| Compound | System | Method | Remark | Quadrupole coupling C_Q of ⁷¹Ga [MHz] |
|---|---|---|---|---|
| melt-quenched amorphous InGaZnO4 (quench rate 270 K/ps) | Ga atom (bonded to 4 O; 3.48 Å from the defect) at an O vacancy holding one H (charge -1; as H on metal; the missing O was bonded to 2 In and 2 Ga; nearest metals Ga at 1.8 Å, Ga at 2.3 Å, In at 2.5 Å, Zn at 3.4 Å and In at 3.5 Å) | HSE06 on r²SCAN geometries | such values missed their lab check; a learned potential made the glass; the structure isn't a minimum in HSE06; it may ionize in a larger cell; metals trap two of the electrons, and in HSE06 such forms are almost never as stable as charge +1; includes a lasting rearrangement of the glass | 21.9 |